r²SCAN predicts that CsRbAgF4 (space group No. 63) has an EFG tensor eigenvalue V_zz for Cs of -2.19 ×10²¹ V/m², an electric field gradient asymmetry η at the cesium nucleus of 0.02, a Cs quadrupolar coupling constant C_Q (absolute value) of 0.181 MHz, a highest NQR transition frequency for Cs of 0.039 MHz, an EFG tensor eigenvalue V_zz for Rb of -1.22 ×10²¹ V/m² and an electric field gradient asymmetry η at the rubidium nucleus of 0.15.
r2SCAN+rVV10 gives FrTl5Br6 (space group No. 12) an EFG tensor eigenvalue V_zz for Fr of -6.53 ×10²¹ V/m² and an electric field gradient asymmetry η at the francium nucleus of 0.29.
r²SCAN predicts that Rh2ZrSn (space group I4/mmm) has an EFG tensor eigenvalue V_zz for Rh of -4.89 ×10²¹ V/m², an electric field gradient asymmetry η at the rhodium nucleus of 0.00, an EFG tensor eigenvalue V_zz for Zr of -1.36 ×10²¹ V/m², an electric field gradient asymmetry η at the zirconium nucleus of 0.00, a Zr quadrupolar coupling constant C_Q (absolute value) of 5.79 MHz and a highest NQR transition frequency for Zr of 1.74 MHz.
r²SCAN gives CsK2TaO4 (space group No. 121) an EFG tensor eigenvalue V_zz for Cs of -4.98 ×10²¹ V/m², an electric field gradient asymmetry η at the cesium nucleus of 0.00, a Cs quadrupolar coupling constant C_Q (absolute value) of 0.413 MHz, a highest NQR transition frequency for Cs of 0.089 MHz, an EFG tensor eigenvalue V_zz for K of 4.38 ×10²¹ V/m² and an electric field gradient asymmetry η at the potassium nucleus of 0.00.
r²SCAN gives Hf2NbC3 (space group Pnma) an EFG tensor eigenvalue V_zz for Nb of -2.20 ×10²¹ V/m², an electric field gradient asymmetry η at the niobium nucleus of 0.87, a Nb quadrupolar coupling constant C_Q (absolute value) of 17.0 MHz and a highest NQR transition frequency for Nb of 2.66 MHz.
r2SCAN+rVV10 predicts that Ca5Si2Bi2 (space group Cmce) has an EFG tensor eigenvalue V_zz for Si of -1.02 ×10²¹ V/m², an electric field gradient asymmetry η at the silicon nucleus of 0.72, an EFG tensor eigenvalue V_zz for Bi of 20.6 ×10²¹ V/m², an electric field gradient asymmetry η at the bismuth nucleus of 0.11, a Bi quadrupolar coupling constant C_Q (absolute value) of 210 MHz and a highest NQR transition frequency for Bi of 35.0 MHz.
r²SCAN predicts that Pb4Sn2Sb2O13 (space group Imm2) has an EFG tensor eigenvalue V_zz for Sn of -6.28 ×10²¹ V/m², an electric field gradient asymmetry η at the tin nucleus of 0.26, an EFG tensor eigenvalue V_zz for Sb of 7.04 ×10²¹ V/m², an electric field gradient asymmetry η at the antimony nucleus of 0.05, a Sb quadrupolar coupling constant C_Q (absolute value) of 92.5 MHz and a highest NQR transition frequency for Sb of 27.7 MHz.
r2SCAN+U gives Sr2FeAlO6 (space group Fm-3m) an EFG tensor eigenvalue V_zz for Sr of 0.02 ×10²¹ V/m², an EFG tensor eigenvalue V_zz for Fe of -0.10 ×10²¹ V/m², an electric field gradient asymmetry η at the iron nucleus of 0.00, an EFG tensor eigenvalue V_zz for Al of -0.01 ×10²¹ V/m², an EFG tensor eigenvalue V_zz for O of 11.9 ×10²¹ V/m² and an electric field gradient asymmetry η at the oxygen nucleus of 0.00.